First-principles data

The Si_{i} defect in t-ZrO2 was studied in r²SCAN (remark: the guest may have taken a host atom's site), where its nearest-neighbour distance dNN of Si (neighbour: O), charge 0 equals 1.68 Å. Interstitial O in α-Al2O3 (R-3c) (charge -1, spin 1/2, about C2 symmetry) was studied in DD-PBE0 on HSE06 geometries (remark: this charge is never the stable one), where its sum of Al atomic spin populations equals -0.02 electrons and its sum of O atomic spin populations equals 1.02 electrons. The reaction Hf(NMe2)4 → Hf(NMe2)3* + NMe2* (Hf(NMe2)4 = tetrakis(dimethylamido)hafnium) at a full inhibitor layer of methanesulfonic acid (bound by MeSO3H → CH3SO3* + ½ H2; 5.7 per nm²) on clean (0001) surface of ruthenium (lateral cell area 1.57 nm², under 10 Pa of gas) was studied in transition-state theory on rev-vdW-DF2//r2SCAN+rVV10 (remark: not checked against measurements; a structure isn't fully relaxed; an inhibitor lifts off the surface, over an unknown barrier; from a constrained structure, not a true saddle; includes a rearrangement of the surface; the final products' energy is unknown; the inhibitors move aside, over an unknown barrier; with estimated vibrations), where its common logarithm of the net per-site reaction rate in s⁻¹ at 150 °C, competition from other reactions ignored equals -46.0, its common logarithm of the net per-site reaction rate in s⁻¹ at 250 °C, competition from other reactions ignored equals -38.5 and its common logarithm of the net per-site reaction rate in s⁻¹ at 350 °C, competition from other reactions ignored equals -33.4. the Ir(111) surface reaction CpH_ads → Cp_ads + H_ads was studied in rev-vdW-DF2, where its C-H separation at the saddle point for the dissociating bond equals 1.46 Å, its TS imaginary mode frequency with a frozen slab (absolute value) equals 732 cm-1, its total net Bader charge of the adsorbed species in the TS geometry equals -0.01 e and its zero-point energy correction to the forward activation energy equals -0.14 eV. a single gas-phase pair of neutral V and Bi atoms (lowest-energy electronic solution found, head-on encounter, energy as ECM) was studied in scalar-relativistic ωB97M-V (remark: not checked against measurements), where its minimum approach distance at an energy of 1000 eV equals 0.657 Å and its minimum approach distance at an energy of 3000 eV equals 0.4707 Å. Within B2GP-PLYP-D3(BJ)//ωB97X-D3(BJ), the gas-phase dissociative electron attachment e⁻ + HNO3 → HONO + O⁻ (parent molecule: nitric acid) (remark: not checked against measurements) is found to have a reaction threshold energy from thermochemistry at 0 K of 1.73 eV. An O atom (bonded to 1 In, 2 Ga and 1 Zn at 1.94 to 2.26 Å) in amorphous InGaZnO4 quenched at 270 K/ps (quenched sample no. 4, free of defects) was studied in LAK on r2SCAN geometries (remark: such values missed their lab check; a learned potential made the glass), where its electric quadrupole coupling constant C_Q of the O-17 nucleus equals -1.93 MHz. [In(OH)(H2O)5]²⁺(aq) (octahedral structure, 2S + 1 = 1) was studied in B3LYP-D4/C-PCM with 12 explicit outer waters, where its mean In–O(hydroxido) bond length equals 2.099 Å, its mean indium–oxygen distance for inner-sphere water ligands equals 2.227 Å, its mean number of H-bonds donated by the solute to the outer waters equals 10 and its average number of solute–outer water hydrogen bonds with the solute as acceptor equals 3.5. A random distribution of nitrogen vacancies in trigonal Ta2N (P-3m1) (6.1 defects per 100 lattice sites, i.e. 18% of the N sublattice) was studied in r2SCAN on PBEsol geometries (remark: a cell changed shape, which a film might not allow), where its approx. Ta share of PDOS(EF) equals 96 % and its approx. N share of PDOS(EF) equals 4 %. The Ta_{Ge} defect in zinc-blende Ge0.5Si0.5 (ordered structure, charge state -1, 2 unpaired electrons) was studied in r2SCAN + T-matrix (remark: not checked against measurements; leaves out scattering by the defect's spin or reorientation; the real, disordered material conducts heat much less well), where its phonon-scattering resonance frequency f_res equals 2.1 THz. the 8-formula-unit BaTiO3 perovskite supercell with 7 Zr substituted for Ti (one quasirandom arrangement, vanishing stress tensor, sp. gr. P1, pseudocubic directions labeled so that a ≤ b ≤ c) was studied in PBEsol on r2SCAN+rVV10 geometries (remark: not checked against measurements; its symmetry isn't settled), where its site-averaged aa component of the Ba Born effective charge tensor equals 2.75 e, its average Z*bb(Ba) equals 2.75 e, its site-averaged BEC of Ba along c equals 2.75 e, its site-averaged aa component of the Zr Born effective charge tensor equals 6.19 e, its average Z*bb(Zr) equals 6.19 e and its site-averaged BEC of Zr along c equals 6.20 e. A Ga atom (with a share of the trapped electrons; neighbours O at 1.86, 1.88 and 1.98 Å; nearest metal Ga at 2.38 Å; 1.7 Å from the defect) at an O vacancy holding one H (charge -1; as H on metal; the missing O was bonded to 2 Ga and 2 Zn; nearest metals Ga at 1.4 Å, Ga at 1.7 Å, Ga at 2.1 Å, Ga at 3.0 Å and Ga at 3.6 Å) in a-GaZnO (Ga:Zn = 5:1) was studied in LAK ΔSCF on r2SCAN geometries (remark: not checked against measurements; a learned potential made the glass; metals trap two of the electrons, and in HSE06 such forms are almost never as stable as charge +1; without the cell's charged background, about 0.2 eV higher per unit of positive charge), where its XPS chemical shift ΔEb of the Ga 2p level relative to its mean in the defect-free film equals -0.54 eV. a single gas-phase pair of neutral Rh and Au atoms (CM-frame energies, classical scattering off the repulsive wall of the lowest electronic state found) was studied in scalar-relativistic CCSD(T) (remark: not checked against measurements), where its momentum transfer cross-section σmt at a collision energy of 100 eV equals 5.33 Å². interstitial O in amorphous In-Ga-Zn oxide (In:Ga:Zn = 5:1:3) (at a site where it rests at charge 0 as a peroxide ion, with O bonded to Ga at 1.87 Å, In at 2.20 Å, and O bonded to Zn at 1.98 Å, Zn at 2.07 Å) was studied in HISS (remark: a learned potential made the glass; not checked against measurements, and a related check on crystals missed; a single hole may be bound too weakly; one site in one model), where its Ec − ε(0/-1) equals 0.57 eV, its Ec − ε(-1/-2) equals 1.31 eV, its ε(0/-1) − Ev equals 2.50 eV and its ε(-1/-2) − Ev equals 1.76 eV. An O atom (bonded to 1 Al at 1.81 Å and 3 W at 2.03 to 2.15 Å; 3.0 Å from the defect's centre; 1.1 Å outside the electrode's outer plane) at Cl on O's site (1.8 Å into the amorphous Al2O3 from the electrode's outer plane) in a stack of amorphous Al2O3 between W(110) electrodes with 6.2 more O per nm² was studied in r2SCAN ΔSCF (remark: atoms' shifts narrowly missed their lab check; one small model of the interface; the stack has a lower, rebuilt form; includes a wider rearrangement of the stack; atoms move off their sites; the oxide's binding energies are probably too high), where its BE(O 1s) from the Fermi level after calibration against a single measured line equals 531.55 eV. The etch step (*O)2(*SiH)SiH + HCl(g) → (*O)(*SiH)SiHCl + *OH (HCl breaking the Si-O back bond; O inserted in two of its back bonds) on H/Si(100)-(2×1) with H-Si-Si-H dimers (cell area 1.18 nm²) was studied in transition-state theory on HSE06-D3(BJ)//r2SCAN+rVV10 with a ωB97M-V cluster correction (remark: r2SCAN+rVV10 missed its lab check on barriers), where its log10 reaction rate (s⁻¹ per free site, from gas, 1 Torr, 25 °C) equals -5.4, its log10 reaction rate (s⁻¹ per free site, from gas, 1 Torr, 250 °C) equals -2.1, its log10 reaction rate (s⁻¹ per free site, from gas, 1 Torr, 600 °C) equals -0.3, its log10(k/s⁻¹) for barrier crossing from the adsorbed state at 25 °C equals 0.0, its log10(k/s⁻¹) for barrier crossing from the adsorbed state at 250 °C equals 5.0 and its log10(k/s⁻¹) for barrier crossing from the adsorbed state at 600 °C equals 7.6.